## α-cristobalite SiO2(101) surface with 4.9 single silanol groups/nm², reaction O-AlEt(OH)* + H2O → O-Al(OH)2* + C2H6 (co-reactant's ligand exchange; following O-H* + AlEt3 → O-AlEt2* + C2H6 and then O-AlEt2* + H2O → O-AlEt(OH)* + C2H6; the grafted Al is bonded to one O and one OH of the surface), simulation cell of area 1.63 nm²
r²SCAN+rVV10 results
remark: charges from the smooth valence density
Bader charge of the reacting Al atom at the transition state: 2.46 e
Bader charge of the reacting C atom at the transition state: -0.65 e